| formula | space group | system | method | result | measured |
|---|---|---|---|---|---|
| PbTiS$_2$Se$_2$ | P3m1, #156 | Nb dopant on a Pb site, 1 of 4 replaced | rev-vdW-DF2 | cell length a 3.668 Å; average bond length at the dopant site (6 nearest neighbors) 2.540 Å; relative variation of the volume per atom -0.026 % | - |
| Cu$_2$SrO$_2$ | I4$_1$/amd, #141 | - | DFT (PBEsol) | cell length a 5.419 Å; c 9.779 Å | a = 5.48 Å (single crystal, X-ray diffraction) |
| Al$_2$TeSe | - | sheet | DFT (PBE) | cell length a 3.952 Å; geometric thickness (center to center of the outermost atoms) 5.021 Å | - |
| TiTaSi4 | F222 | - | DFT (PBEsol) | cell length a 4.777 Å; b 8.244 Å; c 8.571 Å; volumetric mass density 6.714 g/cm3; average nearest-neighbor distance ⟨d$_{NN}$⟩ 2.532 Å; average nearest-neighbor distance around Ta (CN = 10) 2.682 Å | - |
| Sc$_3$ThAs$_4$ | Pm$\bar{3}$m, #221 | - | r2SCAN meta-GGA | cell length a 5.679 Å | - |
| SnZrSSe$_3$ | Cm, #8 | Nb dopant on a Zr site (site 2 of 2), 1 of 6 replaced | PBE+D3(BJ) | cell length a 13.70 Å; b 3.729 Å; c 13.06 Å; average bond length at the dopant site (6 nearest neighbors) 2.573 Å; relative variation of the volume per atom -1.422 % | - |
| CoFeReTi | P4mm, #99 | Hf dopant on a Ti site, 12.5% Hf substitution | DFT-LDA | cell length a 2.967 Å; c 5.629 Å; average bond length at the dopant site (14 nearest neighbors) 2.770 Å; relative variation of the volume per atom 1.221 % | - |
| Cu$_2$LaSi$_2$ | I4/mmm, #139 | As dopant on a Si site, 1 of 10 replaced | r2SCAN meta-GGA | cell length a 4.159 Å; c 9.913 Å; average bond length at the dopant site (5 nearest neighbors) 2.552 Å; relative variation of the volume per atom 0.709 % | - |
| wurtzite aluminium phosphide | P6$_3$mc, #186 | - | DFT (PBEsol) | cell length a 3.862 Å; c 6.340 Å; volumetric mass density 2.351 g/cm3; average nearest-neighbor distance ⟨d$_{NN}$⟩ 2.366 Å; shortest nearest-neighbor distance 2.366 Å | AlP (zincblende, F-43m): density 2.42 g/cm³ (298 K) |
| Te$_2$Se | C2, #5 | Bi dopant on a Se site, 1 of 8 replaced | DFT (PBEsol) | cell length a 7.323 Å; b 4.287 Å; c 5.672 Å; average bond length at the dopant site (2 nearest neighbors) 2.961 Å; relative variation of the volume per atom 2.348 % | - |
| Zn$_2$SSe | Cm, #8 | - | DFT (PBEsol) | cell length a 14.39 Å; b 3.878 Å; c 9.256 Å | - |
| CdGaInO$_4$ | R3m, #160 | - | DFT (PBEsol) | cell length a 3.383 Å; c 27.11 Å; volumetric mass density 6.692 g/cm3; average nearest-neighbor distance ⟨d$_{NN}$⟩ 2.040 Å; average nearest-neighbor distance around Cd (CN = 4) 2.160 Å | - |